Simulation summary

r2SCAN+rVV10 predicts that Cu$_{2}$SiS$_{3}$ (Imm2) has a calculated electronic band gap of 0.42 eV. In the lab, Cu2SiS3 (phase not stated) shows a band gap of 2.56 eV. r2SCAN+rVV10 gives the (100) surface of NaHoHf2O6 (Imm2) (remark: a learned potential puts a cut that couldn't be used 0.17 J/m² lower; the crystal distorts in a learned potential; 4f levels left out) a semi-local DFT electron affinity (EA) of 1.89 eV and an E$_{vac}$ − E$_{VBM}$ (semilocal DFT) of 6.85 eV.